ordered ZnSe0.5Te0.5 [#160]; PBEsol (remark: without LO-TO splitting); maximum zone-center phonon frequency (no LO-TO splitting) 225 cm-1
Zn5S4Te [R3m]; r2SCAN+D3(BJ)-ATM; volume per atom 21.0 Å³/atom